Simulation summary

crystal & symmetry & system & theory & remark & result \\
\hline
formation of cyclo[CCHCHCHCHCH]* and H* from C₆H₆* on the (100) surface of Ir & - & - & rev-vdW-DF2 & this method missed its lab check & activation energy (Ea) relative to the adsorbed reactant state 1.35 eV; transition-state energy relative to the gas-phase reactant -1.76 eV \\
Ru & P6₃/mmc & Mn-O pair (Mn on Ru's site and interstitial O), 96-site supercell, 1.80 Å apart, sharing no host neighbours, O beside 3 Ru & PBEsol on rescaled r²SCAN geometries & not checked against measurements; the functionals find different magnetic states & binding energy (positive for attraction) 0.813 eV \\
bare Mo(110) & - & C atom (in C8H21N2Si; bonded to N and 3 C; one of 2 alike) of reacted SiH2(NHtBu)2 (split into C8H21N2Si (on Mo) and H (on Mo)), coverage 0.65 per nm² & r²SCAN ΔSCF on r²SCAN+rVV10 geometries & its lab check passed, but had no case like this; other products may be lower & C 1s core-level binding energy (CLBE, Fermi-level reference, aligned to one measured peak) 286.33 eV \\
sphalerite-type CdTe & - & P–Ag complex (P_Te–Ag_Cd), charge +2, Cs symmetry, local vibrational mode: the highest of 4, mainly a stretch of Ag-P & r2SCAN meta-GGA & the structure may be metastable in r2SCAN & harmonic frequency ω 322 1/cm; harmonic vibrational frequency (64-site supercell, single k-point) 321 1/cm \\
4H-SiC & P63mc & Al on Si's site next to Be on Si's site, 4H polytype, charge 0, spin 1/2, on the hexagonal site of Si and the quasi-cubic site of Si, about Cs symmetry, nucleus: Si with 4 C at 1.87 to 1.90 Å, 1.87 Å from the atom with the most spin, mean of 2 alike, the lower in isotropic coupling's size of 2 such & DD-PBE0 on HSE06 geometries & the ground state is unsure; may be spin-contaminated & spin density integrated over the atom's Voronoi cell 0.008 electrons \\
c-BAs & - & interstitial Cr (Crᵢ) diffusion, path: the lowest for long-range travel, charge +1 & r2SCAN meta-GGA & not checked against measurements & migration energy 1.70 eV; pressure derivative of the migration barrier, dE_m/dP 5.0 Å³; rate of change of the diffusion barrier with equibiaxial tensile strain in the (001) plane -68 meV/%; lowest (signed) strain coefficient of the migration energy among orientations, under uniaxial tension along [110] -72 meV/%; highest change in migration barrier per unit tensile strain over all orientations, uniaxial stress along [110] 5 meV/% \\
amorphous In-Zn-O with In:Zn = 2:1 & - & O atom (of those within 4 Å) whose 1s level changes most at an O vacancy (charge 0) & LAK with a full core hole on r²SCAN geometries & such values missed their lab check; a learned potential made the glass; some sites may ionize in a larger cell; some sites aren't minima in HSE06; some sites include a lasting rearrangement of the glass & 1σ width of the distribution of O K-edge absorption centroid shifts over 23 sites 0.15 eV; per-atom defect-induced shift of the O K-edge centroid, averaged over the 7 O sites coordinated by 3 In -0.02 eV; site-averaged oxygen K-edge X-ray absorption centroid shift (6 sites bonded to 3 indium and 1 zinc atoms, each referenced to the same atom without the defect) -0.12 eV; per-atom defect-induced shift of the O K-edge centroid, averaged over the 5 O sites coordinated by 4 In -0.14 eV \\
amorphous Ga2O3 & - & H atom (neighbours Ga at 1.54 Å (which has 3 O); nearest O at 2.32 and 2.71 Å) at interstitial H (charge -1; as H on metal; nearest metals Ga at 1.5 Å, Ga at 2.6 Å, Ga at 3.4 Å, Ga at 3.4 Å and Ga at 3.5 Å) & r2SCAN meta-GGA & such values missed their lab check, which had only other elements; a learned potential made the glass; usually not the lowest form at this charge & ²H quadrupolar coupling constant (C_Q) 0.076 MHz; EFG asymmetry parameter η 0.05 \\
amorphous In-Ga-Zn oxide (In:Ga:Zn = 3:1:1) & - & O atom (of those within 4 Å) whose 1s level changes most at an O vacancy (charge 0) & LAK with a full core hole on r²SCAN geometries & such values missed their lab check; a learned potential made the glass; some sites may ionize in a larger cell; some sites aren't minima in HSE06; some sites include a lasting rearrangement of the glass & 31-site average of the O K-shell photoabsorption threshold Eth (0.25 Mb crossing, 1 eV smearing, calibrated to the experimental ZnO peak position) 531.49 eV; photon energy at which the O K-edge absorption cross-section rises to 0.25 Mb (lowest of 31 sites, 1 eV broadening, calibrated on the experimental ZnO peak) 529.68 eV; highest O K-edge XAS onset energy among 31 sites (at a cross section of 0.25 Mb, broadened by 1 eV, aligned to the experimental ZnO peak) 532.51 eV; 1σ spread in the O K-edge onset energy across 31 sites 0.67 eV; onset energy of oxygen K-shell absorption (0.25 Mb crossing, 1 eV spectral broadening, calibrated with the measured ZnO peak, average of the 3 atoms with bonds to 2 In and 1 Ga) 531.49 eV; mean O K-edge absorption onset over the 3 sites bonded to 2 In, 1 Ga and 1 Zn (cross-section threshold 0.25 Mb, 1 eV broadening, calibrated to the measured ZnO peak) 531.83 eV \\
amorphous In-Ga-O with In:Ga = 3:1 & - & O atom (of a hydroxyl; neighbours Ga at 1.95 Å (which has 3 O), In at 2.16 Å (5 O); H at 1.015 Å; 1.02 Å from the defect) at interstitial H (charge -1; as a hydroxyl; nearest metals Ga at 2.3 Å, In at 2.4 Å, Ga at 2.6 Å, In at 2.6 Å and In at 3.4 Å) & HSE06 on r²SCAN geometries & such values missed their lab check; a learned potential made the glass; it may ionize in a larger cell; metals trap two of the electrons, and in HSE06 such forms are almost never as stable as charge +1 & ¹⁷O C_Q 5.02 MHz; EFG asymmetry parameter η 0.38 \\
bare GaN(10-10) & - & ordered monolayer of the thiol C10H5F17S (R-SH → RS* + H*, R = 1H,1H,2H,2H-perfluorodecyl, H* on a surface anion), 3.04 molecules per nm², 1 per cell & BEEF-vdW on rev-vdW-DF2 geometries & this kind of calculation missed its lab check; such changes were mostly too negative & Φ_coated − Φ_uncoated (step in E_vac at zero band bending) 0.27 eV \\
solid FePb2(hfac)6 & - & molecular crystal, space group P-1, 1 formula unit per primitive cell, an ordered model of a disordered crystal & r²SCAN+rVV10//rev-vdW-DF2 & the same calculation in rev-vdW-DF2 missed its lab check on differences between like compounds; melting and decomposition are ignored; a very soft mode may overstate the entropy and pressure & log10 vapour pressure (Pa) at 25 °C -20.3; log10 vapour pressure (Pa) at 175 °C -5.8; log10 vapour pressure (Pa) at 225 °C -2.9; log10 vapour pressure (Pa) at 275 °C -0.6; T_subl at p_sat = 1 Torr 622 K \\
In₂O₃ with an amorphous structure & - & O atom (bonded to 4 In; 2.66 Å from the defect) at interstitial H (charge +1; as a hydroxyl; nearest metals In at 2.5 Å, In at 2.6 Å, In at 2.7 Å, In at 2.8 Å and In at 2.9 Å) & HSE06 on r²SCAN geometries & such values missed their lab check; a learned potential made the glass & ¹⁷O C_Q 2.37 MHz \\
4H-SiC (P63mc) doped with thallium to 1.3×10²¹ cm⁻³ (2.78% of the carbon sites) & - & periodic array of neutral dopants, site beside 4 Si (hexagonal), at the undoped r2SCAN lattice, site symmetry 3m, no spin-orbit coupling & r2SCAN meta-GGA & not checked against measurements; another form is close in energy, and other methods may prefer it & band velocity ratio to the undoped crystal, valence band, unfolded from the dopant superlattice, at the one-hole-per-dopant level 0.91; fraction of spectral weight preserved in the unfolded valence band at the energy that one hole per impurity atom would reach 76 %; Tl character of the VB at the one-hole-per-dopant Fermi level 0.4 %; valence-band projection onto the replaced host atom prior to doping, at the Fermi level of one hole per dopant 2.1 % \\
bare diamond(100), with symmetric dimers (2×1) & - & Cl atom (bonded to Hf; Cl-Hf 2.31 Å; one of 2 alike) of intact adsorbed HfCl4, coverage 0.99 per nm² & HSE06 ΔSCF on r²SCAN+rVV10 geometries & its lab check passed, but had no case like this; a lower magnetic state wasn't used & Cl 2p3/2 core-level binding energy (CLBE, from the surface's pre-adsorption vacuum level, aligned to one measured peak) 204.69 eV \\
fluorinated rutile SnO2(110), with 9.3 F per nm² & - & ligand transfer F* + AlCl2(CH3) → Cl* + AlFCl(CH3), which hands Cl to a top Sn atom (originally bonded to 5 O and 1 F), 1.29 nm² cell & r²SCAN+rVV10 & sensitive to the slab's thickness & transition-state Bader charge of the reacting F atom -0.79 e; transition-state Bader charge of the reacting Al atom 2.47 e; transition-state Bader charge of the reacting Cl atom -0.61 e \\
antipolar Pbca ZrO₂ (100) slab in vacuum (6 cation layers) & - & indexed on a 10.1 × 5.3 × 5.1 Å cell, at -3% biaxial strain, bare & HSE06 on r²SCAN+rVV10 geometries & not checked against measurements; it may have no barrier to the lower form; only metastable; the k-mesh can miss a band edge & depth of the valence band maximum below the higher of the two surface vacuum levels 8.39 eV; surface ionization potential on the side where the vacuum level lies lower 8.35 eV; higher-vacuum-level-side electron affinity 3.42 eV; electron affinity relative to the lower of the film's two vacuum levels 3.38 eV \\
clean (111)B surface of GaAs with 2×2 reconstruction & - & neutral Te atom on As's site, 1.66 nm² cell & RPBE//r²SCAN+rVV10 & r2SCAN+rVV10 missed its lab check; the dopant has lost some of that site's bonds & E_seg from atomic layer 5 to a surface-layer site carrying an adatom (negative if favourable) -0.43 eV \\
bulk NiF2 & P42/mnm & etch reaction NiF2(s) + 2 H2(g) → NiH2(g) + 2 HF(g) & ωB97M-V//r²SCAN+rVV10 & only r2SCAN+rVV10 has a lab check's verdict; another spin state is close in energy & ΔE_overall per atom removed 5.23 eV \\
cyclo[CH₂CH₂CH₂CH₂CH]* → cyclo[CH₂CH₂CH₂CHCH]* + H* on Al/Cu-terminated θ-CuAl₂(101) & - & - & harmonic transition-state theory on RPBE//rev-vdW-DF2 & - & log10 of the forward rate coefficient in s⁻¹ at 200 °C 2.6; log10 of the forward rate coefficient in s⁻¹ at 300 °C 4.3; log10 of the forward rate coefficient in s⁻¹ at 400 °C 5.6; log10 kb (s⁻¹ per site, unit coverages) at 300 °C 5.8 \\
SiO2 on Si(001) & - & Si atom (bonded to 1 H at 1.61 Å and 3 Si at 2.33 to 2.38 Å; bonded to the added H; 2.2 Å into the Si from the interface) at B on Si's site with added H (charge 0; 3.5 Å into the Si from the interface) in a stack & HSE06 ΔSCF & atoms' shifts narrowly missed their lab check; one small model of the interface; the frozen core made Si's shifts 12% too large in test molecules & EB(Si 2p, with defect) − EB(Si 2p, same atom without defect) 0.68 eV \\
an O vacancy in amorphous In-W-Zn oxide (In:W:Zn = 3:1:2) & - & 24 sampled sites that can trap electrons, Fermi level at the conduction band minimum & HISS & a learned potential made the glass; not checked against measurements; single trapped electrons weren't searched, and may be lower in hybrids & fraction of sites for which q = 0 is the stable charge state 92 %; fraction of sites for which q = +2 is the stable charge state 4 %; fraction of sites for which q = +1 is the stable charge state 4 % \\
the aqueous cleavage of the Si-O bond of Si(OSiH3)(OH)2-OSiH3 (a cluster model of SiO2) by H3PO4 & - & 1 further explicit water, etchant at 1 mol/L, associative path & PBE0-D3(BJ)/SMD//B3LYP-D4 & this method missed its lab check & Gibbs free energy of association of the separated reactants into the reactant complex at 25 °C 9.9 kJ mol⁻¹; ΔG_TS1 relative to the sum of the isolated reactants (Si–O bond making, T = 25 °C) 47.5 kJ mol⁻¹; ΔG of the first intermediate (adduct) vs. separated reactants at 25 °C 39.6 kJ mol⁻¹; Gibbs free energy change from the isolated reactants to the second transition state (hydrogen transfer) at 25 °C 76.0 kJ mol⁻¹; second-intermediate free energy referenced to the free reactants (adduct, 25 °C) 61.4 kJ mol⁻¹; relative Gibbs energy of TS3 (Si-O scission, 25 °C, separated reactants = 0) 63.2 kJ mol⁻¹ \\
θ-Al₂O₃ & C2/m & Hf–F complex (Hf_Al–F_O), charge -1, spin 1/2, on the O site with 3 Al at a mean 1.83 Å and the Al site with 6 O at a mean 1.93 Å, about C1 symmetry, nucleus: O with 3 Al at 1.74 to 1.87 Å, 3.46 Å from the atom with the most spin & r²SCAN on HSE06 geometries & - & nuclear quadrupole coupling constant of ¹⁷O 3.94 MHz; spin density integrated over the atom's Voronoi cell 0.019 electrons \\